Simulation summary

compound & system & theory & remark & distance between the attacked Zn and the leaving O [angstrom] & d(Zn–S) between the attacked atom and the S from the molecule [angstrom] & distance d(S–H) between the molecule's S and the H being transferred [angstrom] & distance between the leaving O and the transferred H [angstrom] \\
\hline
non-crystalline InGaZnO$_4$ & reaction Zn-O + H2S → Zn-SH + H-O of one molecule with one Zn-O bond, at one 2 Å bond picked for a low transition state, with the attacked Zn bonded to 4 O, and the leaving O to 1 Ga, 2 Zn and 1 In at angles of 111°, 120° and 122° to the bond, in the product & r2SCAN+rVV10 & a learned potential made the glass; other bonds change too; the molecule falls apart with next to no barrier & 3.26 & 2.50 & 2.72 & 1.01 \\